{"compound": "Ti3Mg4O10", "space_group": "C2, monoclinic", "system": "ion: Cu, by: interstitial, directions: 1", "method": "HSE06 (on a learned potential's structures, which DFT didn't relax again where its forces were small, with any size correction from that potential's own relaxations, and in HSE06's lattice)", "HSE06 diffusion barrier for interstitial copper along the most favourable path [eV]": 2.57}
{"compound": "Ga3F8", "space_group": "Immm, orthorhombic", "method": "DD-r2SCANH with spin-orbit coupling", "calculated bandgap energy [eV]": 8.96}
{"compound": "Ni6V2O9", "space_group": "P-31m", "method": "PBE0", "calculated bandgap energy [eV]": 3.63}
{"compound": "TaAu2CuTe4", "space_group": "Pma2, orthorhombic", "system": "(110) facet", "method": "r2SCAN+rVV10", "ionisation energy [eV]": 4.47}
{"compound": "HgAgF3", "space_group": "R3c, rhombohedral", "method": "r²SCAN", "calculated bandgap energy [eV]": 0.33}
{"compound": "PtNa2O2", "space_group": "Immm, orthorhombic", "method": "r²SCAN", "bulk modulus K [GPa]": 79}
{"compound": "AgCuSnTe3", "space_group": "P21/m", "system": "(100) surface", "method": "r2SCAN+rVV10", "remark": "perhaps lowered by a distortion", "surface energy [J/m²]": 0.43}
{"compound": "RuW2N", "space_group": "P6_3/mmc, hexagonal", "method": "r²SCAN", "magnetic moment per atom [μB per atom]": 0.00}